DFT results

1. amorphous InZnO_x (In/Zn = 5/1), In atom (bonded to 5 O; to 6 O without the defect; 3.11 Å from the defect) at interstitial H (charge -1; as a hydroxyl; nearest metals Zn at 2.5 Å, In at 2.7 Å, In at 2.9 Å, In at 2.9 Å and In at 3.1 Å): HSE06 on r2SCAN geometries (remark: such values missed their lab check, which had only other elements; a learned potential made the glass; it may ionize in a larger cell; metals trap two of the electrons, and in HSE06 such forms are almost never as stable as charge +1; includes a lasting rearrangement of the glass) quadrupole coupling C_Q of ¹¹⁵In -275 MHz
2. amorphous InZnO_x (In/Zn = 2/1), In atom (neighbours O at 2.09, 2.16, 2.19, 2.23 and 2.32 Å; H at 1.87 Å; nearest metal In at 3.00 Å; 1.87 Å from the defect) at interstitial H (charge -1; as H on metal; nearest metals In at 1.9 Å, In at 1.9 Å, In at 2.5 Å, In at 3.1 Å and In at 3.4 Å): LAK on r2SCAN geometries (remark: such values missed their lab check, which had only other elements; a learned potential made the glass; the structure isn't a minimum in HSE06; usually not the lowest form at this charge; includes a lasting rearrangement of the glass) quadrupole coupling C_Q of ¹¹⁵In -168 MHz, field-gradient asymmetry η 0.73
3. amorphous In-Ga-Zn-O (In:Ga:Zn = 3:2:1), In atom (bonded to 5 O; to 6 O without the defect; 3.96 Å from the defect) at an O vacancy (charge 0; the missing O was bonded to 4 In; nearest metals In at 1.7 Å, In at 2.1 Å, In at 2.1 Å, In at 2.3 Å and Ga at 3.3 Å): LAK on r2SCAN geometries (remark: such values missed their lab check, which had only other elements; a learned potential made the glass) quadrupole coupling C_Q of ¹¹⁵In 246 MHz
4. amorphous InGaO_x (In/Ga = 2/1), In atom (bonded to 7 O; to 6 O without the defect; 2.86 Å from the defect) at interstitial H (charge -1; as a hydroxyl; nearest metals Ga at 2.4 Å, In at 2.5 Å, In at 2.7 Å, In at 2.7 Å and In at 2.8 Å): HSE06 on r2SCAN geometries (remark: such values missed their lab check, which had only other elements; a learned potential made the glass; metals trap two of the electrons, and in HSE06 such forms are almost never as stable as charge +1) quadrupole coupling C_Q of ¹¹⁵In 272 MHz
5. amorphous InGaO_x (In/Ga = 3/1), In atom (bonded to 5 O at 2.06 to 2.27 Å), defect-free, melt-quenched sample 6: HSE06 on r2SCAN geometries (remark: such values missed their lab check, which had only other elements; a learned potential made the glass) quadrupole coupling C_Q of ¹¹⁵In 375 MHz